First-principles data

Al2Cd2Se5 (P-3m1) by PBEsol+D3(BJ) => single-crystal elastic constant C13 28.99 GPa, single-crystal elastic constant C33 72.67 GPa, single-crystal elastic constant C44 15.47 GPa, ν_VRH 0.326